DFT results

Compound  Case  Functional  Remark  Integrated spin magnetization in the atom's Voronoi volume [electrons]
4H-silicon carbide  V_C-Ti_Si, 4H polytype, charge +1, spin 1/2, on the hexagonal site of C and the quasi-cubic site of Si, about Cs symmetry, nucleus: Ti with 3 C at 2.00 to 2.13 Å, part of the defect and with the most spin  PBEsol on HSE06 geometries  -  0.375
silicon  Hᵢ-Sn_Si, charge 0, spin 1/2, about C3v symmetry, nucleus: Si with 3 Si at 2.34 to 2.35 Å and 1 Sn at 2.55 Å, 2.55 Å from the atom with the most spin, mean of 3 alike  r2SCAN on HSE06 geometries  this charge is never the stable one; sensitive to the k-mesh  0.032